[r²SCAN] V_Ge near the interface of Si0.75Ge0.25 grown pseudomorphically on Si(001), 2.1 Å into the Si0.75Ge0.25 from interface 1, at a site bonded to 4 Si (remark: one site in one model; a nearby site is lower; a lower state of another sort isn't counted; the same calculation in HSE06 missed its lab check): Et − Ev (0/-1), Si0.75Ge0.25 = 0.26 eV, Et − Ev (-1/-2), Si0.75Ge0.25 = 0.33 eV
[HISS] •Si≡O3 defect near the interface of SiO2 on Si-strained Si0.75Ge0.25(001), 3.6 Å into the amorphous SiO2 from interface 2 (remark: one site in one model; one charge is only metastable; the same calculation in HSE06 missed its lab check): Et − Ev (0/-1), Si0.75Ge0.25 = 2.00 eV
[HISS] Si dangling bond (backed by one Ge, one O and one Si) with added O near the interface of HfO2/SiO2 on Si0.75Ge0.25(001) strained to Si, 0.6 Å into the Si0.75Ge0.25 from interface 1, the upper (001) face of Si0.75Ge0.25 against SiO2 (remark: one site in one model; one charge is only metastable; a lower structure may be missing; the passivant also bonds to other atoms; the same calculation in HSE06 missed its lab check): Et − Ev (0/-1), Si0.75Ge0.25 = -0.29 eV